{"compound": "clean (111) surface of Cu2O", "system": "surface O atom (bonded to 2 Cu, and to Si of the adsorbate; 0.1 Å above the adsorbate-free surface's top heavy atom) beside reacted Si2H6 (split into SiH3 (on Cu and O) and SiH3 (on Cu)), surface coverage 0.81 nm⁻²", "method": "r²SCAN+rVV10", "remark": "another termination may be more stable; the surface is metastable, as it has a lower form; includes a rearrangement of the slab; other products may be lower", "shortest O–Cu bond [Å]": 1.84, "maximum bond distance r_max(O–Cu) [Å]": 2.05, "O(surface)-Si(adsorbate) bond distance [Å]": 1.63}